Simulation summary

Crystal, System, Method, Remark, Most negative segregation energy from an interstitial site in bulk MoSi2 (negative if segregation is favoured) [eV]
interstitial N at the coincidence interface of tetragonal MoSi2(110) with O-terminated α-quartz SiO2(0001), "area per solute 1.59 nm², supercell with 9:7 surface cells, rotation angle 19°, in-plane strains in SiO2 of 4.4% and 4%", DFT-r2SCAN, "not checked against measurements; an idealized interface, with no sites tried inside the SiO2; the partner has distorted", -4.24
"B (interstitial) at the CSL interface between MoSi2(110) (tetragonal) and TaN(0001) (WC prototype, N-terminated)", "area per solute 0.71 nm², supercell with 4:9 surface cells, rotation angle 0.1°, in-plane strains in TaN of 2.8% and 2.5%", DFT-PBEsol, "not checked against measurements; an idealized interface, with no sites tried inside the TaN", -2.64